According to r²SCAN, F in an interstitial position in B3 AlAs (net charge -1 e) has a d(F–As) for the 2nd–5th nearest As atoms of 2.93 Å, a bond-stretching force constant between fluorine and each of its 2nd to 5th closest arsenic atoms of 2.1 eV/Å², a distance between F and its 6th closest As neighbour of 3.13 Å and a k_stretch(F–As) for the 6th nearest As of 1.0 eV/Å².